Simulation summary

When chalcopyrite AgAlS2 (space group I-42d) is calculated with r2SCAN meta-GGA, the low-frequency dielectric constant is 7.6.
When ScIn₂N₃ (space group Imm2) is calculated with DFT (PBEsol) (remark: doubtful), the low-frequency dielectric constant is 12.6.
When Ti₂Pt₂InSb (space group I4̄2d) is calculated with DFT (PBEsol) (remark: doubtful), the low-frequency dielectric constant is 26.5.
When BaPtSO₆ (space group P312) is calculated with DFT (PBEsol), the low-frequency dielectric constant is 10.8.
We ran DFT (PBEsol) on Tl3SbSe3 (space group R3m) (remark: doubtful) and found that its low-frequency dielectric constant is 27.8.
When CsPdO6Br (space group P312) is calculated with r2SCAN meta-GGA, the low-frequency dielectric constant is 8.5.
When CdMgZnSSe₂ (space group Cc) (uniaxial strain ∥ [010]: +1.5%) is calculated with r2SCAN meta-GGA, the low-frequency dielectric constant is 8.5.
When Ba₂SrCaO₄ (space group P2/m) (+5.4% shear deformation between [100] and [010]) is calculated with r²SCAN+D3(BJ), the low-frequency dielectric constant is 49.8.
When ZnGa2Te4 (space group P-42m) is calculated with r2SCAN meta-GGA (remark: doubtful), the low-frequency dielectric constant is 12.0.
When CsCa2TaO5 (space group Immm) (on the lattice of RbCa2TaO5) is calculated with r²SCAN+D3(BJ)-ATM, the low-frequency dielectric constant is 19.7.
When Ga2Se3 (space group I41md) (+2.4% biaxial strain in the (001) plane) is calculated with DFT (PBEsol), the low-frequency dielectric constant is 8.8.
When LaLu₃Te₄F₄ (space group Imm2) is calculated with r2SCAN meta-GGA (remark: doubtful), the low-frequency dielectric constant is 26.3.